Calculations on Ag4Rh2HgSi (space group R3m) (on the lattice of Li4Rh2HgSi) with GGA-PBEsol yield a near-Fermi-level density of states (DOS, window half-width ≈ 0.2 eV) of 0.428 states/eV per atom.
With SevenNet-0 (machine-learned potential), we obtain for Pt2NiCu (space group P-6m2) a shear modulus (VRH average) of 54.55 GPa, a Young's modulus (Voigt–Reuss–Hill average) of 152.0 GPa, an elastic stiffness coefficient c11 of 336.0 GPa, an elastic stiffness coefficient c12 of 232.3 GPa, an elastic stiffness coefficient c13 of 177.3 GPa and an elastic stiffness coefficient c33 of 309.1 GPa.
With LDA, we obtain for ReWS3Se (space group P3m1) a magnetization M of 0.07 Bohr magnetons per atom.
Calculations on Nb4MoCN4 (space group R3m) with PET-OMat-S (machine-learned potential) yield a min. optical phonon freq. at Γ (imag. as negative) of 78.88 1/cm.